Nb(S2)(P2S6) (space group Cmce, No. 64), (001) face by band alignment (HSE06, as a correction to r2SCAN+rVV10) => lower of the electron and hole barriers from rutile TiO2 at the HSE06 level -2.33 eV, HSE06 hole injection barrier from rutile TiO2 -2.33 eV, CBO with respect to rutile TiO2 (HSE06, lowest-energy surface) 1.19 eV
ordered CdSiSb0.5As1.5 (space group Pc, No. 7), (100) face by band alignment (HSE06, as a correction to r2SCAN+rVV10) => lower of the electron and hole barriers from rutile TiO2 at the HSE06 level -3.13 eV, HSE06 hole injection barrier from rutile TiO2 -3.13 eV, CBO with respect to rutile TiO2 (HSE06, lowest-energy surface) 1.14 eV